Calculated properties

We ran LDA on Zn7S2Se5 [R3m, no. 160] (+2.25% uniaxial strain along [0001], other dimensions held) and found that its energy relative to the unstrained cell is 4.411 meV/atom and its uniaxial stress, positive in tension is 2.959 GPa.
When NaGe3P3 [Pmc21] (-1% biaxial strain in the (001) plane) is calculated with PET-OMat-S+D3(BJ) (machine-learned potential), the energy relative to the unstrained cell is 1.119 meV/atom and the mean in-plane stress, positive in tension is -0.844 GPa.
We ran PBEsol on CdHgTe2 [R3m] (+4.5% uniaxial strain along [0001], other dimensions held) and found that its energy relative to the unstrained cell is 13.84 meV/atom and its uniaxial stress, positive in tension is 2.906 GPa.
We ran rigid-ion Morse (force field) on Ba3Ti2O7 [Fmm2, no. 42] (-1% biaxial strain in the (001) plane) (remark: doubtful) and found that its energy relative to the unstrained cell is 2.638 meV/atom and its mean in-plane stress, positive in tension is -2.986 GPa.
We ran PET-OMAD-S (machine-learned potential) on Pt3PdSi4 [Pm] (-0.75% uniaxial strain along [100]) and found that its energy relative to the unstrained cell is 0.339 meV/atom and its uniaxial stress, positive in tension is -0.892 GPa.
When InAlO3 [R3m] (-3% biaxial strain in the (11-20) plane, other dimensions held) is calculated with AM05, the energy relative to the unstrained cell is 28.11 meV/atom and the mean in-plane stress, positive in tension is -14.46 GPa.
When AlVC2 [P3m1, no. 156] (+1% uniaxial strain along [0001]) is calculated with PET-OMat-S (machine-learned potential), the energy relative to the unstrained cell is 0.687 meV/atom and the uniaxial stress, positive in tension is 2.107 GPa.
When a 2D sheet of tungsten ditelluride (WTe2) (-1% biaxial strain in its plane) is calculated with PET-OMAD-S (machine-learned potential), the energy relative to the unstrained cell is 2.422 meV/atom and the mean in-plane stress, positive in tension is -1.139 N/m.